Computed values

| Crystal | Symmetry | System | Method | Remark | Result |
|---|---|---|---|---|---|
| Rb₄ThMo₄O₁₆ | C2/c, No. 15 | Nb substituting for Th | r2SCAN with HSE06 band edges | further charges may be stable | emission width at 300 K (hole capture at charge 0) 0.61 eV |
| Mg4TiN4 | P-1 | Cr on Mg's site, site 2i at 0.25 0.74 0.5 | r2SCAN with HSE06 band edges | - | emission width at 300 K (hole capture at charge +1) 0.52 eV |
| ordered Ga₀.₅Al₀.₅F₃ | R-3, No. 148 | vanadium substituting for Ga | r2SCAN with HSE06 band edges | - | emission width at 300 K (electron capture at charge +1) 0.86 eV |
| Nb2P4O15 | P21 | W on Nb's site, site 2a at 0.22 0.98 0.9 | r2SCAN with HSE06 band edges | further charges may be stable | emission width at 300 K (hole capture at charge 0) 0.79 eV |
| ordered Ba₀.₅Sr₀.₅O | R-3m, No. 166 | Fe substituting for Sr | r2SCAN with HSE06 band edges | - | emission width at 300 K (electron capture at charge +2) 0.74 eV |
| orthorhombic Y₂TiO₅ | - | Ti interstitial | r2SCAN with HSE06 band edges | further charges may be stable | emission width at 300 K (hole capture at charge +3) 0.66 eV |
| LiVO₂(TeO₃) | P2₁2₁2₁, No. 19 | Co substituting for Li | r2SCAN with HSE06 band edges | further charges may be stable | emission width at 300 K (hole capture at charge 0) 0.67 eV |
| KSc₂F₇ | Cmmm, No. 65 | Hf substituting for Sc | r2SCAN with HSE06 band edges | further charges may be stable | emission width at 300 K (hole capture at charge 0) 0.79 eV |